Crystal; Space group; System; Functional; Remark; Result
LiNbO3-type MgTiO3; R3c; interstitial Ti; DD-RSH-CAM; -; "charge-state transition level (4+/3+) referenced to the VBM 3.59 eV; charge-state transition level (4+/3+) under the CBM 2.87 eV; charge-state transition level (3+/2+) referenced to the VBM 4.41 eV; charge-state transition level (3+/2+) under the CBM 2.04 eV"
c-indium(III) oxide; -; H(i)–V(In) complex; r2SCAN; the host may rearrange around v_In–H_i(+1); charge-state transition level (+/2-) referenced to the VBM 0.88 eV
triclinic CuZn3InS5; P1; point defect In(Zn), on the 1a site, fractional coordinates 0.0, 0.2, 0.4; r²SCAN with HSE06 band edges; -; "charge-state transition level (+/0) referenced to the VBM 2.14 eV; charge-state transition level (+/0) under the CBM 0.03 eV"
monoclinic Ba2GeTe2Se2; P21/m; point defect V(Se); DD-RSH-CAM; further charges may be stable; "charge-state transition level (2+/0) referenced to the VBM 0.68 eV; charge-state transition level (2+/0) under the CBM 1.25 eV"
wurtzite zinc(II) oxide; -; V(Zn)–V(O) complex; HSE06; -; "charge-state transition level (2+/+) referenced to the VBM 0.03 eV; charge-state transition level (2+/+) under the CBM 2.50 eV; charge-state transition level (+/0) referenced to the VBM 0.44 eV; charge-state transition level (+/0) under the CBM 2.10 eV"
rutile GeO2; P42/mnm; Sb on Ge's site next to a vacancy of Ge; HSE06; "the host may rearrange around Sb_Ge–v_Ge(+1); the host may rearrange around Sb_Ge–v_Ge(0)"; "charge-state transition level (+/0) referenced to the VBM 1.28 eV; charge-state transition level (+/0) under the CBM 2.46 eV"
orthorhombic Ti3O3N2; Cmcm; point defect C(O), 4c site (0, 0.75, 0.25); HSE06; further charges may be stable; "charge-state transition level (4+/2-) referenced to the VBM 1.87 eV; charge-state transition level (4+/2-) under the CBM 0.86 eV"
monoclinic SrCa4O5; C2/m; point defect V(Ca), 4i position, fractional coordinates 0.4, 0, 0.6; HSE06; -; "charge-state transition level (2+/-) referenced to the VBM 0.52 eV; charge-state transition level (2+/-) under the CBM 4.64 eV; charge-state transition level (-/2-) referenced to the VBM 0.95 eV; charge-state transition level (-/2-) under the CBM 4.21 eV"
tetragonal SrBe2N2; I4/mcm; point defect V(Be); r²SCAN with HSE06 band edges; -; "charge-state transition level (4+/3+) referenced to the VBM 0.09 eV; charge-state transition level (4+/3+) under the CBM 2.98 eV; charge-state transition level (0/-) referenced to the VBM 1.44 eV; charge-state transition level (0/-) under the CBM 1.62 eV; charge-state transition level (-/2-) referenced to the VBM 1.81 eV; charge-state transition level (-/2-) under the CBM 1.25 eV"
monoclinic SiS2 (silicon disulfide); P21/c; point defect P(S), Wyckoff 4e, x = 0.25, y = 0.14, z = 0.49; HSE06; -; "charge-state transition level (+/0) referenced to the VBM 1.28 eV; charge-state transition level (+/0) under the CBM 2.81 eV; charge-state transition level (0/-) referenced to the VBM 2.24 eV; charge-state transition level (0/-) under the CBM 1.84 eV"
monoclinic Bi6MgO8(SO4)2; C2; point defect Pb(Bi), 4c site (0.15, 0.51, 0.65); r²SCAN with HSE06 band edges; further charges may be stable; "charge-state transition level (0/-) referenced to the VBM 0.96 eV; charge-state transition level (0/-) under the CBM 3.34 eV"
Sr2CaWO6; I4/m; O vacancy, site 4e at 0 0 0.27; DD-RSH-CAM; "further charges may be stable; The perfect crystal gains by a distortion that a defect or a carrier set off in another calculation, so it is probably unstable at 0 K, and these numbers are for the undistorted form"; "charge-state transition level (2+/+) referenced to the VBM 4.60 eV; charge-state transition level (2+/+) under the CBM 1.29 eV; charge-state transition level (+/0) referenced to the VBM 5.22 eV; charge-state transition level (+/0) under the CBM 0.68 eV"
Li3AlN2; Ia-3; N vacancy, site 8a at 0 0 0; DD-RSH-CAM; -; "charge-state transition level (3+/2+) referenced to the VBM 0.86 eV; charge-state transition level (3+/2+) under the CBM 4.30 eV; charge-state transition level (2+/+) referenced to the VBM 1.58 eV; charge-state transition level (2+/+) under the CBM 3.58 eV; charge-state transition level (+/0) referenced to the VBM 4.63 eV; charge-state transition level (+/0) under the CBM 0.53 eV"
polar orthorhombic hafnia; Pca21; point defect Ta(Hf); HSE06; further charges may be stable; "charge-state transition level (+/0) referenced to the VBM 4.57 eV; charge-state transition level (+/0) under the CBM 1.51 eV; charge-state transition level (0/-) referenced to the VBM 5.02 eV; charge-state transition level (0/-) under the CBM 1.06 eV; charge-state transition level (-/3-) referenced to the VBM 5.30 eV; charge-state transition level (-/3-) under the CBM 0.79 eV"
β-gallium(III) oxide; C2/m; Zn(Ga)–Ge(Ga) complex; r2SCAN; -; "charge-state transition level (2+/+) referenced to the VBM -0.33 eV; charge-state transition level (+/0) referenced to the VBM 0.08 eV"
tetragonal Zn4BeS5; I-4m2; point defect S(Zn), Wyckoff 4e, x = 0, y = 0, z = 0.41; HSE06; -; "charge-state transition level (-/2-) referenced to the VBM 1.98 eV; charge-state transition level (-/2-) under the CBM 1.78 eV"